Computed values

K₂YScTe₈ in No. 89
functional: MS2
remark: doubtful: it includes the strain energy of another functional's geometry
formation energy: -1.0 eV atom⁻¹

Mn₅B₂Ge in No. 69, neutral B-on-Ge antisite (BGe), cell size N_atoms = 32
functional: GGA-PBEsol
electronic DOS in a window of about ±0.4 eV centered on the Fermi energy: 0.834 states/eV per atom
degree of spin polarisation around EF: 23.92 %
cell spin magnetic moment: 30.51 μ_B
maximum local spin moment: 1.760 μ_B

MoPt3 in I4/mmm, (100) surface, 5.8 Å film
functional: mBEEF
work function φ: 5.3 eV

CaY2Ru in P4/mmm, (110) surface, 4.8 Å film
functional: HISS
electronic DOS in a window of about ±0.2 eV centered on the Fermi energy: 0.861 states/eV per atom

BaAu₄In₆ in No. 187, Pb dopant on an In site (PbIn) (11-fold site), 1/18 substitution
functional: HSE
remark: doubtful
electronic DOS in a window of about ±0.4 eV centered on the Fermi energy: 0.350 states/eV per atom

NiAu2Sn4 in C2/m, (001) surface, 11.5 Å film
functional: HSE
remark: doubtful: it includes the strain energy of another functional's geometry
E_surf: 0.9 J/m^2

Ca₅P₃H in No. 193, neutral Ar in an interstitial position (Arᵢ), 36-atom supercell, referenced to the pure elements
functional: SOGGA
remark: doubtful: it includes the strain energy of another functional's geometry
ΔEf: 3.3 eV

Ag₃Te₂ (101) in No. 113, slab thickness = 8.3 Å
functional: HSE
calculated energy band gap: 0.0 eV

CrZrCN in No. 160
functional: GGA-PBEsol
remark: not the ground state
electronic DOS in a window of about ±0.4 eV centered on the Fermi energy: 0.562 states/eV per atom
degree of spin polarisation around EF: 49.44 %
maximum local spin moment: 1.962 μ_B

Y3PtIn3Sn2 in P-62m
functional: rev-vdW-DF2
electronic DOS in a window of about ±0.2 eV centered on the Fermi energy: 0.583 states/eV per atom

Pd₅InGe in No. 123
functional: HSE
electronic DOS in a window of about ±0.4 eV centered on the Fermi energy: 0.250 states/eV per atom

BaCuSnSb (001) in No. 63, slab thickness = 12.0 Å
functional: HSE
electronic DOS in a window of about ±0.2 eV centered on the Fermi energy: 0.356 states/eV per atom

Y₃Ni₂CuAl₃, (10-10) film, ~12 Å thick, indexed on the ordered crystal's axes, outermost Y replaced by Sc
functional: HSE12
work function φ: 3.3 eV

Sn3GeSi8 in P3m1, neutral Si vacancy (site 3 of 8), 48-atom cell, from the pure elements
functional: PET-OMat-S (machine-learned potential)
ΔEf: 1.2 eV

HMnCl₃ in No. 2
functional: DFT-LDA
remark: not the ground state; doubtful: it includes the strain energy of another functional's geometry
formation energy: -0.9 eV atom⁻¹

CaAgCuSi₂, (100) film, slab thickness of about 8 Å
functional: HSE
electronic DOS in a window of about ±0.2 eV centered on the Fermi energy: 0.257 states/eV per atom

YNiZn3 in P21/m, (010) surface, 8.0 Å film
functional: vdW-DF
work function φ: 3.0 eV

Nb₆TeSe in No. 200
functional: PET-OMAD-S (machine-learned potential)
cell volume per atom: 17 Å^3/atom

Ca₂Pd₃Si in No. 166, Ga dopant on a Si site (GaSi), 1/4 substitution
functional: r2SCAN+rVV10
energy of substitution: 0.1 eV

Fe₄CoAl₂ in No. 166, neutral Fe-on-Co antisite (FeCo), 28-atom supercell, referenced to the pure elements
functional: r²SCAN
remark: doubtful
ΔEf: 0.4 eV

Ca₂Au₃InAl₄ in No. 115
functional: HSE03
electronic DOS in a window of about ±0.4 eV centered on the Fermi energy: 0.350 states/eV per atom

BaSrPdAl (112̄0) in No. 160, slab thickness = 8.8 Å
functional: r2SCAN+D3(BJ)
electronic DOS in a window of about ±0.2 eV centered on the Fermi energy: 0.907 states/eV per atom

trirutile-type NiTa₂O₆ (100), slab thickness = 7.1 Å
functional: HSE12s
maximum local spin moment: 1.802 μ_B

RuIr₄ (101̄1) in No. 166, slab thickness = 7.0 Å
functional: GGA-PBEsol
E_surf: 3.3 J/m^2